DFT results

Mg2Cd2S3Se (space group Cmmm), -2% (010) biaxial strain; RPBE; calculated E_g 0.20 eV
Ga3NPAs (space group P3m1); r2SCAN; V/N 17.9 Å3/atom
Zn2HfSnO6 (space group R3), at 8 gigapascals; r2SCAN+rVV10; electron effective mass 0.32 m₀
WTiIr2Co4 (space group Amm2); PET-OMat-S (machine-learned potential); V/N 12.7 Å3/atom
Pb2ZrTiO6 (space group Pmm2), +1.5% (001) biaxial strain; PBEsol; V/N 13.6 Å3/atom
1T-HfS2; optB88-vdW; V/N 22.3 Å3/atom
InBAsSb (space group R3m), at 3 GPa; PBEsol; cell length a 3.277 Å; c 25.66 Å; volumetric mass density 6.728 g cm⁻³; average nearest-neighbour interatomic distance 2.267 Å; distance from arsenic to the closest atom in its first coordination shell 2.004 Å; longest As bond length in the first coordination shell 2.004 Å
AgCu2Al (space group R-3m), at 16 gigapascals; optB88-vdW; density of states within about 0.2 eV of the Fermi energy 0.254 states/eV per atom